Computed values

SnV3CGe3 [P3m1], in the SnSi3CGe3 lattice
functional: PBEsol+DMFT
long-time d-shell moment in the paramagnet (maximum over sites): 1.377 μB
maximum instantaneous local moment of a d shell: 2.318 μB
quasiparticle mass enhancement factor m*/mb: 2.063

Na2MnSnS4 [I-4], (001) biaxial strain, ε∥ = +3%, ε⊥ = 0
functional: PBEsol+DMFT
long-time d-shell moment in the paramagnet (maximum over sites): 4.785 μB
maximum instantaneous local moment of a d shell: 4.808 μB

FeB-type MnB [Pnma], +2% biaxial strain in the (100) plane
functional: PBEsol+DMFT
long-time d-shell moment in the paramagnet (maximum over sites): 1.338 μB
maximum instantaneous local moment of a d shell: 2.285 μB
quasiparticle mass enhancement factor m*/mb: 3.292

Sc2Rh3In2 [R-3m]
functional: PBEsol+DMFT
long-time d-shell moment in the paramagnet (maximum over sites): 0.027 μB
maximum instantaneous local moment of a d shell: 1.177 μB
quasiparticle mass enhancement factor m*/mb: 1.040